At the HSE level, C on O's site in wurtzite ZnO (space group P63mc) (charge +1, spin 3/2, about C3v symmetry, nucleus: Zn with 3 O at 1.93 to 1.94 Å and 1 C at 2.14 Å, 2.14 Å from the atom with the most spin, mean of 3 alike) (remark: this charge is never the stable one) shows a ⁶⁷Zn electric quadrupole coupling e²qQ/h of 32.7 MHz, an asymmetry parameter of the electric-field-gradient (EFG) tensor of 0.08, an integrated spin magnetization in the atom's Voronoi volume of 0.110 electrons, a s-orbital spin population in the atom's PAW sphere of 0.001 electrons, a p contribution to the site's PAW-sphere spin magnetisation of 0.038 electrons and a d-orbital spin population in the atom's PAW sphere of 0.051 electrons.